Computed values

MACE-MPA-0 (machine-learned potential) run on Ga2AlNAs2 in Cm (remark: without LO-TO splitting) finished: highest Γ-point phonon frequency = 515 cm-1
PBEsol run on BeSb2Si in I-42d, #122 (remark: without LO-TO splitting) finished: highest Γ-point phonon frequency = 509 cm-1